Calculated properties

low-density amorphous structure of InGaZnO₄ at 5.24 grams per cubic centimetre, Ga atom (bonded to 4 O; to 5 O without the defect; 2.88 Å from the defect) at interstitial H (charge +1; as a hydroxyl; nearest metals Zn at 2.5 Å, Zn at 2.5 Å, In at 2.8 Å, In at 2.8 Å and Ga at 2.9 Å)
functional: DFT (r2SCAN)
remark: such values missed their lab check; a learned potential made the glass; includes a lasting rearrangement of the glass
⁷¹Ga quadrupolar coupling constant C_Q: -22.3 MHz
quadrupole asymmetry parameter η: 0.22